According to r²SCAN, a (100)-oriented slab of ZrAu<sub>2</sub> (~7 Å thick, outermost Au replaced by Ag) has an average DOS within approximately ±0.2 eV of the Fermi level of 0.942 states/eV per atom.

According to AM05, the (010) surface of Au2Al [Cmc21] (8.8 Å film) has an average DOS within approximately ±0.2 eV of the Fermi level of 0.314 states/eV per atom.

According to HSE06, the (11-20) surface of Zr2Ga [P63/mmc] (9.6 Å film) has an average DOS within approximately ±0.2 eV of the Fermi level of 0.767 states/eV per atom.

At the PBEsol level, rhombohedral CrIr<sub>2</sub>Pd [R-3m] shows an average DOS within approximately ±0.2 eV of the Fermi level of 0.869 states/eV per atom and an average v<sub>F</sub> of 4.824 10⁵ m/s.